Calculated properties

At the vdW-DF3-opt1 level, Hf2CSn (#160) shows a cell volume per atom of 17.1 Å^3/atom.
According to r2SCAN meta-GGA, SrPbF6 (#149) (fixed SrSnF6 cell) has a ⟨d_NN⟩ of 2.108 Å and an average Pb-site bond length (6 nearest neighbors) of 2.066 Å.
According to HSE06 hybrid DFT, ThCr2Si2-type SrCo2Si2 (#139) has a lowest optical phonon frequency at Γ (imaginary shown as negative) of 153.4 cm-1.
According to HSE06 hybrid DFT, Ba3PtO4 (I4/mmm) (+1% biaxial strain in the (001) plane, other dimensions held) has a calculated bandgap of 3.03 eV.
At the DFT (PBEsol) level, NiIn2 (#225) (-1% biaxial strain parallel to (001)) shows a lowest optical phonon frequency at Γ (imaginary shown as negative) of 136.6 cm-1.
According to HSE06 hybrid DFT, VSiGe (P3212) has an E_form of -0.33 eV atom⁻¹.
At the r2SCAN meta-GGA level, NaInAs2O7 (C2) shows a lowest optical phonon frequency at Γ (imaginary shown as negative) of 54.85 cm-1, an average ε_∞ of 3.096 and a directionally averaged long-wavelength refractive index of 1.760.
According to DFT-LDA, Si2S3O (C2) has a cell volume per atom of 19.3 Å^3/atom.
According to SCAN+rVV10, In3P2As (#115) has a direction-averaged hole mass m_h (harmonic mean) of 0.109 m0.
According to DFT-LDA, HfZr4TaN6 (#156) has an E_form of -2.04 eV atom⁻¹.
According to DFT (PBEsol), In3Al2AsSb4 (#160) has a lowest optical phonon frequency at Γ (imaginary shown as negative) of 27.27 cm-1.
According to BEEF-vdW, SrPbCu2As2 (#164) has an E_form of -0.42 eV atom⁻¹.